| Crystal | Symmetry | Case | Functional | Remark | Result | experiment |
|---|---|---|---|---|---|---|
| zinc-blende GaAs | F-43m | interstitial Ti | HSE06 | further charges may be stable | (+1/+2) thermodynamic transition level above the valence band edge 0.56 eV; (+1/+2) thermodynamic transition level below the conduction band edge 0.79 eV | - |
| amorphous Si–N–O (36.4 at.% Si, 18.2 at.% N and 45.5 at.% O) | - | Cl incorporated on the N site (ClN), mean value for the sites sampled | HSE06 | this method failed its lab check in oxides; a learned potential made the glass; HSE06 spreads holes too much in silica; the carrier often lies away from the defect | (+1/+2) thermodynamic transition level above the valence band edge 1.85 eV; (+1/+2) thermodynamic transition level below the conduction band edge 3.60 eV; (0/+1) thermodynamic transition level above the valence band edge 1.15 eV; (0/+1) thermodynamic transition level below the conduction band edge 4.30 eV; (0/+2) thermodynamic transition level above the valence band edge 1.50 eV; (0/+2) thermodynamic transition level below the conduction band edge 3.95 eV | - |
| SnIn₂MgAs₄ | I-42m, No. 121 | O incorporated on the As sublattice (OAs) | HSE06 | - | (−1/+1) thermodynamic transition level above the valence band edge 0.78 eV; (−1/+1) thermodynamic transition level below the conduction band edge 0.14 eV | - |
| Sn₂BeMgAs₄ | I-4, No. 82 | As-site vacancy (VAs) | HSE06 | - | (0/+1) thermodynamic transition level above the valence band edge 0.21 eV; (0/+1) thermodynamic transition level below the conduction band edge 1.06 eV; (−1/0) thermodynamic transition level above the valence band edge 0.52 eV; (−1/0) thermodynamic transition level below the conduction band edge 0.75 eV | - |
| Na8GeAs4 | Fd-3m | As vacancy | DD-RSH-CAM | - | (+2/+3) thermodynamic transition level above the valence band edge 0.09 eV; (+2/+3) thermodynamic transition level below the conduction band edge 0.95 eV; (+1/+2) thermodynamic transition level above the valence band edge 0.37 eV; (+1/+2) thermodynamic transition level below the conduction band edge 0.67 eV | - |
| In₂AgAsS₂ | I-4m2, No. 119 | Mn incorporated on the In sublattice (MnIn) | HSE06 | - | (−1/0) thermodynamic transition level above the valence band edge 0.23 eV; (−1/0) thermodynamic transition level below the conduction band edge 0.57 eV | - |
| zinc aluminum selenide | I-4, No. 82 | Al self-interstitial (Alᵢ) | r2SCAN with HSE06 band edges | - | (−1/+1) thermodynamic transition level above the valence band edge 3.11 eV; (−1/+1) thermodynamic transition level below the conduction band edge 0.19 eV | - |
| Rh₂HgSe₄ | Fd-3m, No. 227 | Ni incorporated on the Rh sublattice (NiRh) | HSE06 | - | (−1/0) thermodynamic transition level above the valence band edge 0.23 eV; (−1/0) thermodynamic transition level below the conduction band edge 0.72 eV | - |
| HfZrO4 | P-1 | Gd on Zr's site | r2SCAN with HSE06 band edges | 4f levels left out | (−1/0) thermodynamic transition level above the valence band edge 0.77 eV; (−1/0) thermodynamic transition level below the conduction band edge 4.61 eV | - |
| BaSm2PtO5 | P4/mbm | La on Ba's site | r2SCAN with HSE06 band edges | further charges may be stable; 4f levels left out | (−1/+1) thermodynamic transition level above the valence band edge 2.95 eV; (−1/+1) thermodynamic transition level below the conduction band edge 0.95 eV | - |
| Mg₂BaSb₂ | P-3m1, No. 164 | Sb-site vacancy (VSb) | DD-RSH-CAM | further charges may be stable | (+1/+2) thermodynamic transition level above the valence band edge 0.26 eV; (+1/+2) thermodynamic transition level below the conduction band edge 1.20 eV | - |
| Cu2BeSiTe4 | I-42m | Sm substitutional on Cu | HSE06 | further charges may be stable; 4f levels left out | (+1/+2) thermodynamic transition level above the valence band edge 0.17 eV; (+1/+2) thermodynamic transition level below the conduction band edge 0.64 eV; (0/+1) thermodynamic transition level above the valence band edge 0.20 eV; (0/+1) thermodynamic transition level below the conduction band edge 0.62 eV | - |
| rhombohedral lanthanum aluminium oxide | - | N incorporated on the O sublattice complexed with Sr incorporated on the La sublattice (NO–SrLa) | r2SCAN | N_O–Sr_La(+5) may not be converged | (+3/+5) thermodynamic transition level above the valence band edge -0.47 eV | - |
| SbSiTe₃ | R-3, No. 148 | interstitial H atom (Hᵢ) | DD-RSH-CAM | further charges may be stable | (−1/+1) thermodynamic transition level above the valence band edge 0.10 eV; (−1/+1) thermodynamic transition level below the conduction band edge 0.79 eV | - |
| Mo₃InLiO₈ | P3m1, No. 156 | O-site vacancy (VO), 3d site at (0.16, 0.84, 0.78) | DD-RSH-CAM | - | (−2/−1) thermodynamic transition level above the valence band edge 2.46 eV; (−2/−1) thermodynamic transition level below the conduction band edge 0.68 eV | - |
| olivine magnesium orthogermanate | - | O self-interstitial (Oᵢ) | r2SCAN with HSE06 band edges | - | (+1/+2) thermodynamic transition level above the valence band edge 0.14 eV | - |
| maricite-type VMgAgO₄ | - | Si incorporated on the vanadium sublattice (Si_V) | r2SCAN with HSE06 band edges | further charges may be stable | (−1/0) thermodynamic transition level above the valence band edge 1.05 eV; (−1/0) thermodynamic transition level below the conduction band edge 2.76 eV | - |
| beta-antimony dioxide | C2/c, No. 15 | C incorporated on the O sublattice (CO), 8f site at (0.19, 0.45, 0.68) | r2SCAN with HSE06 band edges | - | (+3/+4) thermodynamic transition level above the valence band edge 0.46 eV; (+2/+3) thermodynamic transition level above the valence band edge 0.55 eV | - |
| HgCu₂O₄ | I4₁/a, No. 88 | Cr incorporated on the Cu sublattice (CrCu) | r2SCAN with HSE06 band edges | further charges may be stable | (+2/+3) thermodynamic transition level above the valence band edge 0.17 eV | - |
| diamond cubic Si | Fd-3m | interstitial Ru | HSE06 | - | (0/+1) thermodynamic transition level above the valence band edge 0.14 eV; (0/+1) thermodynamic transition level below the conduction band edge 1.01 eV; (−1/0) thermodynamic transition level above the valence band edge 1.13 eV; (−1/0) thermodynamic transition level below the conduction band edge 0.01 eV | Si (Fd-3m): defect level above the valence band = 0.26 eV (for Ru, donor, interstitial (uncertain)), defect level below the conduction band = 0.14 eV (single crystal, for Ru, acceptor, interstitial, DLTS), defect level below the conduction band = 0.22 eV (for Ru, acceptor, interstitial) |
| zincblende Ge₀.₅Si₀.₅ | F-43m, No. 216 | Pd incorporated on the Ge sublattice (PdGe) | HSE06 | - | (−1/0) thermodynamic transition level above the valence band edge 0.76 eV; (−1/0) thermodynamic transition level below the conduction band edge 0.34 eV | - |
| amorphous Si–O (33.3 at.% Si and 66.7 at.% O) | - | Ni incorporated on the Si site (NiSi), mean value for the sites sampled | HSE06 | this method failed its lab check; a learned potential made the glass; HSE06 spreads holes too much in silica | (0/+1) thermodynamic transition level above the valence band edge 0.91 eV; (0/+1) thermodynamic transition level below the conduction band edge 6.58 eV | - |
| ordered AlSb₀.₁₂₅As₀.₈₇₅ | F-43m, No. 216 | Mg incorporated on the Al sublattice (MgAl), site multiplicity 16, Wyckoff letter e, coordinates 0.13 0.13 0.13 | DD-RSH-CAM | further charges may be stable | (−1/0) thermodynamic transition level above the valence band edge 0.52 eV; (−1/0) thermodynamic transition level below the conduction band edge 1.28 eV | - |
| Ba₂OTe | P4/nmm, No. 129 | Te self-interstitial (Teᵢ) | r2SCAN+rVV10 with HSE06 band edges | further charges may be stable | (+1/+2) thermodynamic transition level above the valence band edge 0.46 eV; (−2/0) thermodynamic transition level above the valence band edge 2.31 eV; (−2/0) thermodynamic transition level below the conduction band edge 0.30 eV | - |
| beta-Ga2O3 | C2/m | Zr on Ga's site next to a vacancy of O | r2SCAN | - | (0/+1) thermodynamic transition level above the valence band edge 3.12 eV | - |
| Ta₂O₉Te₂ | P2₁/c, No. 14 | W incorporated on the Ta sublattice (WTa), site multiplicity 4, Wyckoff letter e, coordinates 0.37 0.0 0.6 | r2SCAN with HSE06 band edges | further charges may be stable | (−1/+1) thermodynamic transition level above the valence band edge 3.70 eV; (−1/+1) thermodynamic transition level below the conduction band edge 0.97 eV; (−2/−1) thermodynamic transition level above the valence band edge 3.91 eV; (−2/−1) thermodynamic transition level below the conduction band edge 0.76 eV; (−3/−2) thermodynamic transition level above the valence band edge 4.26 eV; (−3/−2) thermodynamic transition level below the conduction band edge 0.41 eV | - |
| amorphous Al–Hf–O (25 at.% Al, 12.5 at.% Hf and 62.5 at.% O) | - | Cr incorporated on the Al site (CrAl), mean value for the sites sampled | HSE06 | this method failed its lab check; a learned potential made the glass | (+2/+3) thermodynamic transition level above the valence band edge 0.66 eV; (+2/+3) thermodynamic transition level below the conduction band edge 5.07 eV | - |
| La2ZnPtO6 | P21/c | Zr on La's site | r2SCAN with HSE06 band edges | further charges may be stable | (−1/+1) thermodynamic transition level above the valence band edge 2.56 eV; (−1/+1) thermodynamic transition level below the conduction band edge 0.79 eV | - |
| ZrRhNaO₄ | Imma, No. 74 | antisite Rh on the Na sublattice (RhNa) | HSE06 | - | (−4/−2) thermodynamic transition level above the valence band edge 2.66 eV; (−4/−2) thermodynamic transition level below the conduction band edge 0.42 eV | - |
| amorphous Ti–O (33.3 at.% Ti and 66.7 at.% O) | - | interstitial Co atom (Coᵢ), mean value for the sites sampled | r2SCAN | the same calculation in HSE06 failed its lab check; a learned potential made the glass | (+3/+4) thermodynamic transition level above the valence band edge 0.44 eV; (+2/+4) thermodynamic transition level above the valence band edge 0.75 eV | - |
| zinc monoxide | - | interstitial Mn atom (Mnᵢ) | r2SCAN with HSE06 band edges | further charges may be stable | (+3/+4) thermodynamic transition level above the valence band edge 0.29 eV; (+2/+3) thermodynamic transition level above the valence band edge 0.67 eV | - |
| cubic barium zirconium oxide | - | Zr self-interstitial (Zrᵢ) | r2SCAN with HSE06 band edges | - | (+2/+3) thermodynamic transition level above the valence band edge 3.96 eV; (+2/+3) thermodynamic transition level below the conduction band edge 0.73 eV; (0/+2) thermodynamic transition level above the valence band edge 4.00 eV; (0/+2) thermodynamic transition level below the conduction band edge 0.69 eV | - |